Calculated properties

Q: What does vdW-DF give for Ga_In in InAl3As2Sb2 (space group Cm) (1-in-4 replacement) (remark: doubtful: it includes the strain energy of another functional's geometry)?
A: The substitution energy is -0.21 eV.

Q: What does PET-OMAD-S (machine-learned potential) give for Cd_Ag in BaPdAg (space group P-6m2) (1-in-12 replacement)?
A: The substitution energy is -0.45 eV.

Task: estimate the PBEsol+SOC result for a film, in (10-10) orientation, of La3RhNi2Sn3 (roughly 13 angstroms thick, using the ordered phase's crystallographic axes).
Answer: average DOS within approximately ±0.2 eV of the Fermi level 0.578 states/eV per atom

Q: What does r²SCAN give for the (110) face of Co4Ni (space group I4/m) (slab thickness = 11.6 Å) (remark: doubtful: it includes the strain energy of another functional's geometry)?
A: The E_surf is 2.71 J/m².